First-principles data

Q: What does LDA give for KRbLaSbSe4 (space group P2/m)?
A: The reciprocal of the direction-averaged inverse hole effective mass is 0.679 m₀.

Q: What does HSE06 give for Cd2ZnHgSSe3 (space group #8)?
A: The theoretical VBM–CBM gap is 1.25 eV.